Compound, Symmetry, System, Method, Remark, Result
reaction HI* + O* → OH* + I* on Mo(110) precovered with 10.7 O per nm², -, supercell area of 1.12 nm², rev-vdW-DF2, the layer has a lower arrangement that the search missed, "transition-state I–H bond length for the bond being broken 1.72 Å; H-O bond length in the transition state (forming bond) 1.61 Å; abs(ν_imag) at the TS, rigid slab 478 cm-1; transition-state net Bader charge of the adsorbate -0.92 e; ZPE(TS) − ZPE(reactant state) -0.04 eV"
nickel monoaluminide, Pm-3m, "Mn_Al–O_Ni pair with O off-center, CsCl-type lattice, 108-site supercell, 3.24 Å apart on sites 2.48 Å apart, with 1 host neighbour(s) in common, O next to 4 Al and 1 Ni", r²SCAN, -, magnetic moment on the Mn atom 3.86 μB; magnetic moment on the O atom 0.00 μB